{"compound": "In3Ga2Sb5", "space_group": "R3m", "method": "r2SCAN meta-GGA", "lattice constant a [Å]": 4.518, "lattice constant c [Å]": 55.46, "density [g/cm³]": 5.552, "mean distance to the nearest neighbour [Å]": 2.738}
{"compound": "niobium(II) oxide (NbO)", "space_group": "Pm-3m", "method": "r2SCAN meta-GGA", "lattice constant a [Å]": 4.218, "density [g/cm³]": 7.229, "mean distance to the nearest neighbour [Å]": 2.109, "shortest distance from Nb to its first shell of neighbours [Å]": 2.109, "longest distance from Nb to its first shell of neighbours [Å]": 2.109, "measured": "a = 4.211 Å (cubic), density = 7.3 g/cm³ (X-ray)"}
{"compound": "yttrium monoaluminate (YAlO3)", "space_group": "Imma", "system": "uniaxial strain ε = -3% along [100]", "method": "r2SCAN meta-GGA", "lattice constant a [Å]": 5.047, "lattice constant b [Å]": 7.480, "lattice constant c [Å]": 5.267, "density [g/cm³]": 5.474, "mean distance to the nearest neighbour [Å]": 1.947, "shortest distance from Y to its first shell of neighbours [Å]": 2.235, "measured": "unstrained YAlO3 (Pnma): density = 5.37 g/cm³ (298 K, Ce-activated)"}
{"compound": "MnTiF6", "space_group": "Fm-3m", "method": "HSE06 hybrid DFT", "lattice constant a [Å]": 7.954, "density [g/cm³]": 2.862, "mean distance to the nearest neighbour [Å]": 1.896, "measured": "MnTiF6 (VF3 type, R-3c): density = 3.09 g/cm³ (powder, X-ray density)"}
{"compound": "cadmium tin diarsenide (CdSnAs2)", "space_group": "P-4m2", "system": "(001) in-plane biaxial strain of +1.2%", "method": "r2SCAN meta-GGA", "lattice constant a [Å]": 4.330, "lattice constant c [Å]": 6.115, "density [g/cm³]": 5.518, "mean distance to the nearest neighbour [Å]": 2.646, "shortest distance from Sn to its first shell of neighbours [Å]": 2.658, "longest distance from Sn to its first shell of neighbours [Å]": 2.658, "measured": "unstrained CdSnAs2 (chalcopyrite, I-42d): density = 5.716 g/cm³ (X-ray)"}
{"compound": "CuAlTe2", "space_group": "Pm", "system": "at 1 GPa", "method": "r2SCAN+D3(BJ)", "lattice constant a [Å]": 4.062, "lattice constant b [Å]": 4.057, "lattice constant c [Å]": 6.107, "density [g/cm³]": 5.706, "mean distance to the nearest neighbour [Å]": 2.627, "shortest distance from Al to its first shell of neighbours [Å]": 2.629, "measured": "CuAlTe2 (chalcopyrite, I-42d) at ambient pressure: density = 5.5 g/cm³"}
{"compound": "tetragonal strontium molybdate(VI)", "method": "r2SCAN meta-GGA", "lattice constant a [Å]": 5.411, "lattice constant c [Å]": 11.98, "density [g/cm³]": 4.686, "mean distance to the nearest neighbour [Å]": 1.909, "shortest distance from Sr to its first shell of neighbours [Å]": 2.582, "longest distance from Sr to its first shell of neighbours [Å]": 2.614, "measured": "a = 5.38, c = 11.97 Å (scheelite type), density = 4.662 g/cm³ (scheelite)"}
{"compound": "In3Al2As5", "space_group": "R3m", "system": "uniaxial strain ε = +3% along [0001]", "method": "r2SCAN meta-GGA", "lattice constant a [Å]": 4.169, "lattice constant c [Å]": 53.06, "density [g/cm³]": 4.822, "mean distance to the nearest neighbour [Å]": 2.559, "shortest distance from Al to its first shell of neighbours [Å]": 2.486, "longest distance from Al to its first shell of neighbours [Å]": 2.536}
{"compound": "MgCdZn2O4", "space_group": "I-4m2", "method": "r2SCAN meta-GGA", "lattice constant a [Å]": 4.437, "lattice constant c [Å]": 8.673, "density [g/cm³]": 6.448, "mean distance to the nearest neighbour [Å]": 2.114, "shortest distance from Cd to its first shell of neighbours [Å]": 2.218, "longest distance from Cd to its first shell of neighbours [Å]": 2.313}
{"compound": "NbW2Mo9", "space_group": "Immm", "system": "(010) in-plane biaxial strain of +1.5%", "method": "r2SCAN meta-GGA", "lattice constant a [Å]": 4.545, "lattice constant b [Å]": 8.829, "lattice constant c [Å]": 9.640, "density [g/cm³]": 11.37, "mean distance to the nearest neighbour [Å]": 2.711, "shortest distance from W to its first shell of neighbours [Å]": 2.721}
{"compound": "chalcopyrite copper gallium ditelluride", "system": "uniaxial strain ε = +1.5% along [001]", "method": "HSE06 hybrid DFT", "lattice constant a [Å]": 6.032, "lattice constant c [Å]": 12.21, "density [g/cm³]": 5.807, "mean distance to the nearest neighbour [Å]": 2.611, "shortest distance from Te to its first shell of neighbours [Å]": 2.599, "longest distance from Te to its first shell of neighbours [Å]": 2.647, "measured": "unstrained CuGaTe2 (chalcopyrite, I-42d): a = 6.013, c = 11.93 Å (298 K), density = 5.99 g/cm³"}
{"compound": "Hf2GaBi3", "space_group": "P-4m2", "method": "r2SCAN meta-GGA", "lattice constant a [Å]": 4.047, "lattice constant c [Å]": 8.830, "density [g/cm³]": 12.10, "mean distance to the nearest neighbour [Å]": 2.988}
{"compound": "BaAuZn2Si", "space_group": "I4mm", "method": "r2SCAN meta-GGA", "lattice constant a [Å]": 4.417, "lattice constant c [Å]": 10.96, "density [g/cm³]": 7.660, "mean distance to the nearest neighbour [Å]": 2.745}
{"compound": "Na2SnTeO6", "space_group": "R3", "system": "-1% uniaxial strain along [0001]", "method": "r2SCAN meta-GGA", "lattice constant a [Å]": 5.347, "lattice constant c [Å]": 15.64, "density [g/cm³]": 4.996, "mean distance to the nearest neighbour [Å]": 2.024, "shortest distance from Te to its first shell of neighbours [Å]": 1.928, "longest distance from Te to its first shell of neighbours [Å]": 1.957}
{"compound": "Ca3Sb2S4Te2", "space_group": "R-3m", "system": "(0001) in-plane biaxial strain of +0.75%", "method": "r2SCAN+D3(BJ)", "lattice constant a [Å]": 4.107, "lattice constant c [Å]": 59.50, "density [g/cm³]": 4.282, "mean distance to the nearest neighbour [Å]": 2.887, "shortest distance from Ca to its first shell of neighbours [Å]": 2.845, "longest distance from Ca to its first shell of neighbours [Å]": 2.863}
{"compound": "CdHgSTe", "space_group": "R3m", "system": "-2.4% biaxial strain in the (10-10) plane", "method": "r2SCAN meta-GGA", "lattice constant a [Å]": 4.474, "lattice constant c [Å]": 42.13, "density [g/cm³]": 6.623, "mean distance to the nearest neighbour [Å]": 2.623, "shortest distance from Hg to its first shell of neighbours [Å]": 2.617, "longest distance from Hg to its first shell of neighbours [Å]": 2.822}
{"compound": "AlBP2", "space_group": "P3m1", "method": "r2SCAN meta-GGA", "lattice constant a [Å]": 3.509, "lattice constant c [Å]": 5.987, "density [g/cm³]": 2.595, "mean distance to the nearest neighbour [Å]": 2.088, "shortest distance from Al to its first shell of neighbours [Å]": 2.260, "longest distance from Al to its first shell of neighbours [Å]": 2.374}
{"compound": "ScHf3C2S2", "space_group": "P3m1", "method": "r2SCAN meta-GGA", "lattice constant a [Å]": 3.390, "lattice constant c [Å]": 12.03, "density [g/cm³]": 9.274, "mean distance to the nearest neighbour [Å]": 2.383}
{"compound": "Cu2Co2PtNi", "space_group": "P4/mmm", "system": "(001) in-plane biaxial strain of -0.5%", "method": "r2SCAN meta-GGA", "lattice constant a [Å]": 2.587, "lattice constant c [Å]": 10.65, "density [g/cm³]": 11.62, "mean distance to the nearest neighbour [Å]": 2.510, "shortest distance from Co to its first shell of neighbours [Å]": 2.533, "longest distance from Co to its first shell of neighbours [Å]": 2.648}
{"compound": "KNaMg2Si4O10F2", "space_group": "C2/m", "system": "-3% uniaxial strain along [100]", "method": "r2SCAN meta-GGA", "lattice constant a [Å]": 5.133, "lattice constant b [Å]": 9.175, "lattice constant c [Å]": 10.24, "density [g/cm³]": 2.943, "mean distance to the nearest neighbour [Å]": 1.784, "shortest distance from Si to its first shell of neighbours [Å]": 1.584}
{"compound": "Mg2Y6Ga3Si", "space_group": "I4mm", "system": "-0.8% biaxial strain in the (001) plane", "method": "r2SCAN meta-GGA", "lattice constant a [Å]": 5.097, "lattice constant c [Å]": 22.00, "density [g/cm³]": 4.761, "mean distance to the nearest neighbour [Å]": 3.089, "shortest distance from Y to its first shell of neighbours [Å]": 3.037, "longest distance from Y to its first shell of neighbours [Å]": 3.604}
{"compound": "BaCaAg2As2", "space_group": "P-3m1", "system": "(11-20) in-plane biaxial strain of -2%", "method": "r2SCAN meta-GGA", "lattice constant a [Å]": 4.495, "lattice constant c [Å]": 8.156, "density [g/cm³]": 6.221, "mean distance to the nearest neighbour [Å]": 2.810, "shortest distance from Ag to its first shell of neighbours [Å]": 2.601, "longest distance from Ag to its first shell of neighbours [Å]": 2.632}
{"compound": "YTlSSe", "space_group": "P-6m2", "method": "r2SCAN meta-GGA", "lattice constant a [Å]": 4.083, "lattice constant c [Å]": 15.31, "density [g/cm³]": 6.077, "mean distance to the nearest neighbour [Å]": 2.922}
{"compound": "ZrPtSSe3", "space_group": "P3m1", "method": "r2SCAN+D3(BJ)", "lattice constant a [Å]": 3.712, "lattice constant c [Å]": 11.51, "density [g/cm³]": 6.714, "mean distance to the nearest neighbour [Å]": 2.556, "shortest distance from Zr to its first shell of neighbours [Å]": 2.559, "longest distance from Zr to its first shell of neighbours [Å]": 2.689}